| compound | space group | functional | vacuum work function [eV] |
|---|---|---|---|
| Mg3Ga2Ge3(100) slab | #62 | DFT (r2SCAN) | 4.16 |